compound	case	theory	remark	result
an interstitial N2 molecule in amorphous In-Ga oxide (In:Ga = 3:1)	Fermi level at the conduction band minimum, against N2 gas	DD-PBE0	a learned potential made the glass; not checked against measurements; without dispersion	standard deviation of the energy of formation at charge 0 across sites neighbouring voids 0.24 eV
vanadium on W's site in free-standing monolayer WSe2 (2H) under 2% biaxial compression	-	HSE06	such sites, shapes and spins missed their lab check	net spin magnetic moment (q = -1) 0.0 μ_B; distance from V to the nearest Se atom, charge state q = -1 2.45 angstrom; q_Bader(V), charge state -1 1.28 e
monoclinic Ga2O3	Ni_Ga, most favourable atomic arrangement for each defect charge	r²SCAN	not checked against measurements	relaxation volume for q = +1, E_F at the VBM -4.9 Å^3; V_rel (q = +1, E_F = CBM) 2.3 Å^3; dΔE_f/dε for (001) in-plane biaxial strain (positive in tension), q = +1, ε_F = 0 at the VBM 91 meV/%; strain coefficient of the formation energy for uniaxial stress along [100], tension positive, charge state q = +1, E_F = VBM 34 meV/%
the gas-phase dissociation Si(OMe)2(OtBu)⁺ → Si(OMe)(OtBu)⁺ + OCH3	-	ωB97M-V//ωB97X-D3(BJ)	not checked against measurements	energy of dissociation at 0 K 5.22 eV
a-MoO3 surface (4.1 OH nm⁻²) representing the native oxide of molybdenum	reaction [C6H6N]* + MoCl5 → Cl* + [C6H6N]MoCl4 at a full inhibitor layer of aniline (bound by aniline + OH* → C6H6N* + H2O; 2.7 per nm²), supercell area 1.46 nm², p_gas = 10 Pa	transition-state theory on optB88-vdW//r2SCAN+rVV10	not checked against measurements; a structure isn't fully relaxed; from a constrained structure, not a true saddle; one patch of a glass that a learned potential made; with estimated vibrations	log10 of the net rate per site in s⁻¹ at 250 °C, ignoring competing reactions -3.7; log10 of the net rate per site in s⁻¹ at 400 °C, ignoring competing reactions -3.0; log10 of the net rate per site in s⁻¹ at 550 °C, ignoring competing reactions -2.5
SiClI3* on Si-terminated Mo5Si3(110)	-	detailed balance with unit sticking on RPBE//rev-vdW-DF2	the same calculation in rev-vdW-DF2 missed its lab check on binding energies; some starts fell apart, so it may be short-lived	base-10 logarithm of the desorption rate constant in s⁻¹ at 200 °C 11.7; base-10 logarithm of the desorption rate constant in s⁻¹ at 300 °C 12.7; base-10 logarithm of the desorption rate constant in s⁻¹ at 400 °C 13.3
clean (0001) surface of cobalt	surface Co atom (bonded to 9 Co, and to C of the adsorbate; 0.1 Å above the adsorbate-free surface's top heavy atom; one of 3 alike) beside reacted AlMe2Cl (split into CH3Al (on Co), CH3 (on Co) and Cl (on Co)), θ = 1.19 nm⁻²	PBEsol ΔSCF on r2SCAN+rVV10 geometries	its lab check passed, but had no case like this; other products may be lower; about the mean of a spin-split line	Co 2p3/2 relative binding energy (substrate line set to zero) -0.13 eV
HfO2, tetragonal, S.G. P42/nmc	on a (111) polar-phase template at -3% epitaxial strain, each phase in its own minimum-energy orientation	r2SCAN+rVV10	not checked against measurements; the tetragonal cell is distorted, and is tetragonal only on average	theoretical bandgap 5.5 eV